Ni<sub>4</sub>RhPd<sub>4</sub> (I4/mmm, tetragonal); DFT-r2SCAN; B<sub>0</sub>: 196 GPa